Calculations on the point defect Ga_Sb in Bi2Hf4SbP (P-3m1) (1-in-4 replacement) with r2SCAN yield an electronic density of states near the Fermi level (within about 0.4 eV) of 0.383 states/eV per atom. Calculations on V substituting for Ti in Ti4CrGa3 (I4/mmm) (1 in 16) with MS-PBEl yield an electronic density of states near the Fermi level (within about 0.4 eV) of 0.682 states/eV per atom. Calculations on In2Pt3 (P63/mmc) with optPBE-vdW yield an electronic density of states near the Fermi level (within about 0.4 eV) of 0.233 states/eV per atom. With PBEsol, we obtain for the point defect Pt_i⁰ in SnPt2Sc (P63/mmc) (32 atoms/cell) an electronic density of states near the Fermi level (within about 0.4 eV) of 0.418 states/eV per atom. Calculations on IrTaSr (P4/nmm) with LDA yield an electronic density of states near the Fermi level (within about 0.4 eV) of 0.761 states/eV per atom. With HSE06, we obtain for MgRh2NiN (P4/mmm) an electronic density of states near the Fermi level (within about 0.4 eV) of 0.466 states/eV per atom. Calculations on Chevrel-phase Mo6SrS8 with r2SCAN (remark: doubtful: the cell's symmetry or starting geometry may have kept it from a lower structure) yield an electronic density of states near the Fermi level (within about 0.4 eV) of 0.502 states/eV per atom. Calculations on PuPt2Si2 (P4/nmm) with HSE12s (remark: not the ground state) yield an electronic density of states near the Fermi level (within about 0.4 eV) of 0.378 states/eV per atom, a spin polarization near the Fermi level of -2.52 % and a maximum site-projected spin moment of 4.941 μ_B. With r2SCAN, we obtain for the point defect Zr_Nb (next to 12 Al) in Al10Nb3Ti3 (Cmmm) (1-in-6 replacement) an electronic density of states near the Fermi level (within about 0.4 eV) of 0.491 states/eV per atom. Calculations on purple gold (Al2Au) with MS-B86bl yield an electronic density of states near the Fermi level (within about 0.4 eV) of 0.293 states/eV per atom. With HSEsol, we obtain for Cu2PtSc4Mg (R-3m) an electronic density of states near the Fermi level (within about 0.4 eV) of 0.575 states/eV per atom. With HSE12s, we obtain for the point defect v_B⁰ in Pt2CaB2C (I4/mmm) (30 atoms/cell) an electronic density of states near the Fermi level (within about 0.4 eV) of 0.143 states/eV per atom. With HSE06, we obtain for the point defect Y_Sc in ScGeSe (P4/nmm) (25% Y-doped) an electronic density of states near the Fermi level (within about 0.4 eV) of 0.267 states/eV per atom. With OFR2, we obtain for the point defect Ag_Au (next to 12 Au) in Au7Pd (Fm-3m) (3.57% Ag-doped) (remark: doubtful: the k-mesh, or the interpolation on it, may be too coarse) an electronic density of states near the Fermi level (within about 0.4 eV) of 0.280 states/eV per atom. Calculations on CoNb3Sb (P21/m) with r2SCAN yield an electronic density of states near the Fermi level (within about 0.4 eV) of 0.726 states/eV per atom, a VRH shear modulus G of 65.33 GPa, a Hill-averaged Young's modulus of 172.0 GPa, a Poisson's ratio (Voigt–Reuss–Hill average) of 0.316, a polycrystalline longitudinal sound velocity of 5.329 km/s and a vt (polycrystal) of 2.762 km/s. Calculations on TaW3S7Se (Pm) with rev-vdW-DF2 yield an electronic density of states near the Fermi level (within about 0.4 eV) of 0.263 states/eV per atom.